DFT results

Task: estimate the DFT (r2SCAN) result for 193Ir Mössbauer spectroscopy of Sr2NiIrIn4 (Amm2, No. 38).
Answer: δIS (Ir, rel. to Ir metal) 0.08 mm/s

Q: What does DFT (r2SCAN) give for ordered SrZn2Sn0.5Si1.5 (P-4m2, No. 115)?
A: The reflectance dip wavelength is 730 nm and the R_min at the reflectivity dip is 41 %.

Task: estimate the DFT (r2SCAN) result for Sc6Rh2Al (Immm, No. 71).
Answer: 11 component of the elastic stiffness tensor in Voigt notation 118 GPa, 12 component of the elastic stiffness tensor in Voigt notation 62.6 GPa, 13 component of the elastic stiffness tensor in Voigt notation 58.6 GPa, 22 component of the elastic stiffness tensor in Voigt notation 131 GPa, 23 component of the elastic stiffness tensor in Voigt notation 61.5 GPa and 33 component of the elastic stiffness tensor in Voigt notation 137 GPa

Task: estimate the DFT (r2SCAN) result for La2RhZn4Ga3 (P-4m2, No. 115).
Answer: mean atoms-in-molecules (AIM) basin volume for La 22.6 Å^3, mean atoms-in-molecules (AIM) basin volume for Rh 21.5 Å^3, mean atoms-in-molecules (AIM) basin volume for Zn 16.6 Å^3 and mean atoms-in-molecules (AIM) basin volume for Ga 19.7 Å^3

Task: estimate the DFT (r2SCAN) result for Ag5S (Cmmm, No. 65).
Answer: real dielectric function ε1(633 nm) 1.9 and ε″(633 nm) 18

Task: estimate the r2SCAN+rVV10 shifted to the HSE06 gap result for FrCu2Cl6 (C2/m, No. 12).
Answer: calculated absorption onset relative to the band gap 0.04 eV, direct-transition absorption onset at α = 10 × 10⁴ cm⁻¹ 0.70 eV and theoretical maximum power conversion efficiency of a 0.5 μm thick solar cell from direct absorption 18.4 %

Q: What does r2SCAN+U give for V3O4F2 (Pmn21)?
A: The slope of Eg versus pressure is -9.0 meV/GPa, the calculated band-gap deformation potential dE_g/d ln V is 1.71 eV, the calculated direct-gap volume deformation potential aV is 1.62 eV, the volume dependence of the magnetic moment, ∂ln m/∂ln V is 0.20 and the K is 190 GPa.

Task: estimate the DFT (r2SCAN) result for La3InGa3 (C2/m, No. 12).
Answer: number of electrons in occupied 5d states per La atom 2.1, band center ε_5d − EF of occupied La states -1.52 eV, number of electrons in occupied 4f states per La atom 0.1, band center ε_4f − EF of occupied La states -1.09 eV, number of electrons in occupied 5s states per In atom 1.0 and band center ε_5s − EF of occupied In states -5.91 eV